r2SCAN+rVV10 gives scandium- and chlorine-doped tetragonal ZrO$_{2}$ (space group P42/nmc) with Sc on 6.25% of the cation sites and Cl on 3.12% of the anion sites (zero pressure, one Zr$_{30}$Sc$_{2}$O$_{62}$Cl$_{2}$ SQS) (remark: the tetragonal cell is distorted, and is tetragonal only on average) a mean Born effective charge of Sc of 3.95 e, a mean Born effective charge of Zr of 5.39 e, a mean Born effective charge of O of -2.70 e and a mean Born effective charge of Cl of -1.20 e.